Simulation summary

the study of adsorption in HSE06+D4 (starting from r²SCAN+rVV10's structures) predicts that a (0001) slab of Ag3Li3Sn in No. 160 has a H adsorption energy (HSE06+D4) of 0.03 eV.
DFT-r2SCAN gives a (107) slab of Ca4Mg3 in No. 139 a WF of 3.18 eV.
DD-r²SCANH with spin-orbit coupling gives B6CaHfO18Sr6 in No. 148 an excess of the smallest direct bandgap over the fundamental bandgap at the DD-r2SCANH level of 0.04 eV.
DFT-PBEsol predicts that a (011) slab of La2Ni in No. 62 (treated as non-magnetic) has a surface energy of 0.95 J m⁻².
DFT-r2SCAN predicts that CuIn2Li2 in No. 166 has a crystal density of 6.01 g/cm^3, an energy above the convex hull of competing phases of 52 meV per atom, an energy of cohesion of 2.61 eV per atom and a DOS at the Fermi level of 0.20 per eV per atom.
DFT-HSE06 predicts that CuGaSe2 in No. 33 has a computed energy band gap of 1.50 eV. When CuGaSe2 (chalcopyrite, I-42d) is measured, the band gap is 1.68 eV (300 K).
DFT-r2SCAN gives a (010) slab of Co5Ir3 in No. 15 a surface energy of 2.31 J m⁻².
DFT-r2SCAN gives O4PdSb in No. 65 an E_form of -1.02 eV per atom.
DFT-HSE06 predicts that Ca2Ge2O10TiZr in No. 2 has a computed energy band gap of 4.99 eV.
DFT-r2SCAN gives the (131) surface of LaGaBiSb in C2221 a ΔE_ads of undissociated H2 at the r²SCAN level of -0.16 eV.
DFT-r2SCAN predicts that the (102) surface of MgGa2SiAs4 in I-42m (remark: on (102), with the saddle 0.46 eV below the gas) has a dissociative adsorption barrier of gas-phase H2O (r2SCAN) of 0.00 eV.
DFT-r2SCAN predicts that a (321) slab of aluminate sodalite Al6Ca4O12Te (remark: may be polar) has a surface energy of 1.35 J m⁻².
the study of adsorption in HSE06+D4 (starting from r²SCAN's structures) predicts that a (20-1) slab of AsGeW in No. 12 has a H adsorption energy (HSE06+D4) of -0.61 eV.
DFT-r2SCAN predicts that a (010) slab of Ir2W in No. 63 has a surface energy of 3.04 J m⁻².
DFT-HSE06 predicts that BaBi2OSr3 in No. 107 has a volume of 33.2 Å³ per atom.
DFT-HSE06 gives C6H5N3 in No. 33 a computed energy band gap of 4.38 eV.
DD-RSH-CAM with spin-orbit coupling gives S3SbSc in No. 11 a computed energy band gap of 1.50 eV.
the study of doping limits (r²SCAN, against HSE06's band edges) predicts that Zn2TiO4 in P4322 has an n-type doping limit below the CBM of 0.48 eV, a p-type pinning energy relative to the VBM of 1.96 eV and a minimum of the electron and hole doping limits of 0.48 eV.
the study of a defect (r²SCAN, along one configuration coordinate) gives a Rh atom occupying a Si lattice site (Rh_Si) in BeMgP4Si2 in No. 82 a defect luminescence FWHM at 300 K of 0.25 eV and a defect electron-phonon coupling strength (Huang-Rhys S) of 4.6.
BEEF-vdW, on RPBE's structures gives a (100) slab of C2OZr6 in No. 58 (slab: large) a BEEF-vdW hydrogen adsorption energy E_ads of -1.07 eV.
DFT-r2SCAN predicts that a (-212) slab of B2Pd13 in No. 2 has a surface energy of 1.66 J m⁻².
the study of adsorption in HSE06 (starting from r²SCAN's structures) gives a (01-12) slab of 3R-CuO2Rh an energy of adsorption of H2O from the Heyd–Scuseria–Ernzerhof (HSE06) functional of -1.03 eV, an energy of adsorption of NH3 from the Heyd–Scuseria–Ernzerhof (HSE06) functional of -1.46 eV and a ΔEad(H2O) − ΔEad(NH3) from hybrid DFT (HSE06) of 0.43 eV.
r²SCAN+rVV10 gives CoLaSb2 in No. 129 an E_form of -0.74 eV per atom.
DFT-r2SCAN predicts that AsAuBa in No. 194 has a crystal density of 8.22 g/cm^3, an energy above the convex hull of competing phases of -148 meV per atom, an energy of cohesion of 3.85 eV per atom and a DOS at the Fermi level of 0.04 per eV per atom.